Simulation summary

Compound	System	Method	Remark	Lower estimate of log10 of the relative uptake rate, Ru(0001) vs. Ta2O5, at T = 150 °C	Upper limit of log10 of the uptake rate on Ru(0001) over that on Ta2O5 at 150 °C
Ru(0001) (clean) vs. a-Ta2O5 (4.7 OH nm⁻²)	initial uptake of bis(ethylcyclopentadienyl)ruthenium after the inhibitor 3-hexyne (100 Pa; a full layer wherever it stays), precursor supplied at 10 Pa	transition-state theory on r2SCAN+rVV10 (no better than guessing on published processes)	this method missed its lab check on sticking probabilities; first steps on ideal surfaces, not a film's selectivity; one patch of a glass that a learned potential made; the limits are for a further step that takes 1 s or no time; the slab has a lower form; this approach missed its lab check on selectivity; uptake on Ru(0001) is rough	-16.7	-6.4